{"formula": "Si2N2O (disilicon dinitride oxide)", "sg": "Cmc2_1", "case": "oxygen antisite on the nitrogen site (O_N), net magnetization 0 μB (q = +1), 1 μB (q = 0)", "xc": "DD-r²SCAN", "remark": "one charge is never the lowest (negative U)", "mass-weighted displacement ΔQ between charge states +1 and 0 [amu^½ Å]": 5.31, "largest atom displacement on changing charge state, +1/0 [angstrom]": 0.91}
{"formula": "interstitial oxygen near the interface between amorphous HfO2 and the underlying amorphous SiO2", "case": "5.3 Å from interface 1 in a-HfO2, bonded to 2 O for q = +2 and to 3 Hf for q = -2", "xc": "HSE06", "remark": "one site in one model; the defect moves or rebonds away from this site; not converged with the cell's size; this method missed its lab check; includes rebonding", "mass-weighted displacement ΔQ between charge states +2 and 0 [amu^½ Å]": 26.3}
{"formula": "ZrSiO4 (zirconium silicate)", "sg": "I4_1/amd", "case": "silicon vacancy defect (Vac_Si), net magnetization 2 μB (q = 0), 1 μB (q = -1)", "xc": "HISS", "remark": "the same atoms are lower as another defect", "mass-weighted displacement ΔQ between charge states 0 and -1 [amu^½ Å]": 2.70, "largest atom displacement on changing charge state, 0/-1 [angstrom]": 0.36}
{"formula": "anatase titanium dioxide", "sg": "I4_1/amd", "case": "zinc replacing titanium (Zn_Ti), net magnetization 1 μB (q = +1), 0 μB (q = 0)", "xc": "DD-r²SCAN", "remark": "the same atoms are lower as another defect", "mass-weighted displacement ΔQ between charge states +1 and 0 [amu^½ Å]": 2.61, "largest atom displacement on changing charge state, +1/0 [angstrom]": 0.21}
{"formula": "rutile germanium dioxide", "case": "osmium replacing germanium (Os_Ge), net magnetization 2 μB (q = 0), 1 μB (q = -1)", "xc": "DD-r²SCAN", "mass-weighted displacement ΔQ between charge states 0 and -1 [amu^½ Å]": 0.80, "largest atom displacement on changing charge state, 0/-1 [angstrom]": 0.05}
{"formula": "wurtzite AlN", "sg": "P63mc", "case": "Si on Al's site next to a vacancy of N, net spin 1 μB at charge +1 and 0 μB at charge 0", "xc": "r²SCAN", "mass-weighted displacement ΔQ between charge states +1 and 0 [amu^½ Å]": 1.62, "largest atom displacement on changing charge state, +1/0 [angstrom]": 0.15}
{"formula": "h-boron nitride", "case": "carbon replacing nitrogen (C_N), net magnetization 0 μB (q = +1), 1 μB (q = 0)", "xc": "HSE06", "mass-weighted displacement ΔQ between charge states +1 and 0 [amu^½ Å]": 0.49, "largest atom displacement on changing charge state, +1/0 [angstrom]": 0.03}
{"formula": "cubic indium oxide", "case": "carbon replacing oxygen (C_O), net magnetization 0 μB (q = +6), 1 μB (q = +5)", "xc": "HSE06", "remark": "it has rearranged away from the named sites; one charge is never the lowest (negative U); an unsure charge correction", "mass-weighted displacement ΔQ between charge states +6 and +5 [amu^½ Å]": 2.59, "largest atom displacement on changing charge state, +6/+5 [angstrom]": 0.13}
{"formula": "wurtzite beryllium oxide", "sg": "P6_3mc", "case": "boron replacing beryllium (B_Be), total magnetic moment 0 μB for q = -3 and 1 μB for q = -4, metastable configuration at q = -4", "xc": "DD-r²SCAN", "remark": "the same atoms are lower as another defect; an unsure charge correction", "mass-weighted displacement ΔQ between charge states -3 and -4 [amu^½ Å]": 2.72, "largest atom displacement on changing charge state, -3/-4 [angstrom]": 0.67}
{"formula": "ZnO (zinc oxide)", "case": "phosphorus replacing oxygen (P_O), net magnetization 1 μB (q = +6), 0 μB (q = +5)", "xc": "r²SCAN", "remark": "it has rearranged away from the named sites; the same atoms are lower as another defect; an unsure charge correction; one charge would lose its carrier to a band", "mass-weighted displacement ΔQ between charge states +6 and +5 [amu^½ Å]": 9.00, "largest atom displacement on changing charge state, +6/+5 [angstrom]": 0.64}
{"formula": "zincblende Si0.5Ge0.5", "case": "gold replacing silicon (Au_Si), ordered compound, not a random alloy, M_tot(q = +1) = 2 μB, M_tot(q = 0) = 1 μB", "xc": "DD-r²SCAN", "remark": "the spin is unsure", "mass-weighted displacement ΔQ between charge states +1 and 0 [amu^½ Å]": 2.12, "largest atom displacement on changing charge state, +1/0 [angstrom]": 0.09}
{"formula": "beta-silicon nitride", "case": "germanium–carbon defect pair (Ge_Si–C_Si), total magnetic moment 1 μB for q = +1 and 0 μB for q = 0, metastable configuration at q = 0", "xc": "r²SCAN", "mass-weighted displacement ΔQ between charge states +1 and 0 [amu^½ Å]": 3.89, "largest atom displacement on changing charge state, +1/0 [angstrom]": 0.67}
{"formula": "baddeleyite (zirconia)", "case": "iridium replacing zirconium (Ir_Zr), net magnetization 1 μB (q = -4), 0 μB (q = -5)", "xc": "HISS", "remark": "it has rearranged away from the named sites; one charge is never the lowest (negative U)", "mass-weighted displacement ΔQ between charge states -4 and -5 [amu^½ Å]": 3.31, "largest atom displacement on changing charge state, -4/-5 [angstrom]": 0.16}
{"formula": "4H-silicon carbide", "case": "magnesium–magnesium defect pair (Mg_Si–Mg_Si), on two quasi-cubic Si lattice sites, total spin moment 2 μB in the -2 charge state and 1 μB in the -3 charge state", "xc": "DD-r²SCAN", "remark": "the spin is unsure; the pair isn't bound at some charges", "mass-weighted displacement ΔQ between charge states -2 and -3 [amu^½ Å]": 0.76, "largest atom displacement on changing charge state, -2/-3 [angstrom]": 0.07}
{"formula": "cubic diamond (carbon)", "case": "substitutional rhodium dopant (Rh_C), net magnetization 1 μB (q = 0), 0 μB (q = -1)", "xc": "HISS", "remark": "the spin is unsure", "mass-weighted displacement ΔQ between charge states 0 and -1 [amu^½ Å]": 2.31, "largest atom displacement on changing charge state, 0/-1 [angstrom]": 0.20}
{"formula": "α-quartz silica", "case": "zirconium–aluminum defect pair (Zr_Si–Al_Si), net magnetization 1 μB (q = 0), 0 μB (q = -1)", "xc": "HISS", "remark": "the pair isn't bound at some charges", "mass-weighted displacement ΔQ between charge states 0 and -1 [amu^½ Å]": 3.28, "largest atom displacement on changing charge state, 0/-1 [angstrom]": 0.36}
{"formula": "Ga dangling bond with two Sb and one O back-bond near the Al2O3/Ga-terminated GaSb(001) interface", "case": "d = 0.0 Å into GaSb, measured from interface 1 (Al2O3 on the upper, cation-terminated (001) face of GaSb)", "xc": "HSE06", "remark": "one site in one model; this method failed its lab check on Si and SiC; includes rebonding", "mass-weighted displacement ΔQ between charge states +1 and -1 [amu^½ Å]": 14.3}
{"formula": "InGaZnO4 (IGZO)", "sg": "P2/m", "case": "vacancy–tin defect pair (Vac_Ga–Sn_Ga), no cation disorder, net spin moment per supercell 2 μB in charge state 0 and 1 μB in charge state -1", "xc": "r²SCAN", "remark": "one charge is never the lowest (negative U); the spin is unsure", "mass-weighted displacement ΔQ between charge states 0 and -1 [amu^½ Å]": 0.96, "largest atom displacement on changing charge state, 0/-1 [angstrom]": 0.05}
{"formula": "GaN (gallium nitride)", "case": "hydrogen–oxygen defect pair (H_i–O_N), total magnetic moment 1 μB for q = +1 and 0 μB for q = 0, metastable configuration at q = 0", "xc": "r²SCAN", "remark": "one charge is never the lowest (negative U); the pair isn't bound at some charges; one charge would lose its carrier to a band", "mass-weighted displacement ΔQ between charge states +1 and 0 [amu^½ Å]": 2.28, "largest atom displacement on changing charge state, +1/0 [angstrom]": 0.47}
{"formula": "tetragonal rutile tin dioxide", "case": "osmium replacing tin (Os_Sn), total magnetic moment 0 μB for q = +2 and 1 μB for q = +1, metastable configuration at q = +1", "xc": "HSE06", "remark": "a lower electronic state was found", "mass-weighted displacement ΔQ between charge states +2 and +1 [amu^½ Å]": 1.60, "largest atom displacement on changing charge state, +2/+1 [angstrom]": 0.08}
{"formula": "MgO (magnesium oxide)", "case": "carbon replacing oxygen (C_O), total magnetic moment 1 μB for q = +3 and 2 μB for q = +2, metastable configuration at q = +2", "xc": "HSE06", "remark": "it has rearranged away from the named sites; one charge is never the lowest (negative U)", "mass-weighted displacement ΔQ between charge states +3 and +2 [amu^½ Å]": 2.80, "largest atom displacement on changing charge state, +3/+2 [angstrom]": 0.38}
{"formula": "V_Ga near the interface of pseudomorphic Al0.5Ga0.5N on GaN(0001)", "case": "1.0-Å depth in Al0.5Ga0.5N relative to interface 2, where Al0.5Ga0.5N meets the (000-1) N-face of GaN, 4 bonds to N", "xc": "HSE06", "remark": "one site in one model; the defect moves or rebonds away from this site; this method missed its lab check; includes rebonding", "mass-weighted displacement ΔQ between charge states +3 and 0 [amu^½ Å]": 11.2}
{"formula": "tetragonal strontium titanate", "case": "iridium replacing titanium (Ir_Ti), net magnetization 1 μB (q = 0), 0 μB (q = -1)", "xc": "HISS", "remark": "depends on the cell's size; may include a distortion of the host itself", "mass-weighted displacement ΔQ between charge states 0 and -1 [amu^½ Å]": 1.86, "largest atom displacement on changing charge state, 0/-1 [angstrom]": 0.08}
{"formula": "ordered Hf0.5Zr0.5O2", "sg": "Pc", "case": "yttrium replacing zirconium (Y_Zr), net magnetization 2 μB (q = +1), 1 μB (q = 0)", "xc": "DD-r²SCAN", "remark": "the same atoms are lower as another defect", "mass-weighted displacement ΔQ between charge states +1 and 0 [amu^½ Å]": 2.90, "largest atom displacement on changing charge state, +1/0 [angstrom]": 0.18}
{"formula": "diamond cubic Si", "sg": "Fd-3m", "case": "As on Si's site next to Zn on Si's site, net spin 1 μB at charge 0 and 0 μB at charge -1", "xc": "HISS", "mass-weighted displacement ΔQ between charge states 0 and -1 [amu^½ Å]": 1.49, "largest atom displacement on changing charge state, 0/-1 [angstrom]": 0.10}
{"formula": "α-alumina", "case": "interstitial iron atom (Fe_i), total magnetic moment 2 μB for q = +2 and 3 μB for q = +1, metastable configuration at q = +2", "xc": "HISS", "remark": "a lower electronic state was found", "mass-weighted displacement ΔQ between charge states +2 and +1 [amu^½ Å]": 1.31, "largest atom displacement on changing charge state, +2/+1 [angstrom]": 0.14}
{"formula": "InP (indium phosphide)", "case": "bismuth replacing indium (Bi_In), net magnetization 0 μB (q = +2), 1 μB (q = +1)", "xc": "HSE06", "mass-weighted displacement ΔQ between charge states +2 and +1 [amu^½ Å]": 1.60, "largest atom displacement on changing charge state, +2/+1 [angstrom]": 0.08}
{"formula": "an O dangling bond (backed by one Ge) near the interface of GeO2 on Ge(110)", "case": "1.6 Å into the amorphous GeO2 from interface 1", "xc": "HSE06", "remark": "one site in one model; one charge is only metastable; the defect moves or rebonds away from this site; a nearby site is lower; a lower state of another sort isn't counted; its rebonding leaves an atom further out short of a bond; this method missed its lab check; includes rebonding", "mass-weighted displacement ΔQ between charge states +1 and 0 [amu^½ Å]": 24.9}
{"formula": "ZnSe (zinc selenide)", "case": "germanium replacing zinc (Ge_Zn), net magnetization 0 μB (q = +2), 1 μB (q = +1)", "xc": "HSE06", "mass-weighted displacement ΔQ between charge states +2 and +1 [amu^½ Å]": 3.14, "largest atom displacement on changing charge state, +2/+1 [angstrom]": 0.15}
{"formula": "monoclinic hafnium oxide", "case": "vacancy–tungsten defect pair (Vac_O–W_Hf), O site surrounded by 3 Hf atoms averaging 2.08 Å away, m_tot(q = 0) = 2 μB, m_tot(q = -1) = 3 μB, q = 0 not in its ground-state configuration", "xc": "HSE06", "mass-weighted displacement ΔQ between charge states 0 and -1 [amu^½ Å]": 2.19, "largest atom displacement on changing charge state, 0/-1 [angstrom]": 0.15}
{"formula": "GaSb (gallium antimonide)", "case": "vanadium replacing gallium, net magnetization 2 μB (q = 0), 3 μB (q = -1)", "xc": "HSE06", "mass-weighted displacement ΔQ between charge states 0 and -1 [amu^½ Å]": 3.67, "largest atom displacement on changing charge state, 0/-1 [angstrom]": 0.21}
{"formula": "bixbyite yttrium oxide", "case": "vanadium replacing yttrium, Y site surrounded by 6 O atoms averaging 2.28 Å away, m_tot(q = +1) = 1 μB, m_tot(q = 0) = 2 μB", "xc": "HISS", "mass-weighted displacement ΔQ between charge states +1 and 0 [amu^½ Å]": 1.67, "largest atom displacement on changing charge state, +1/0 [angstrom]": 0.21}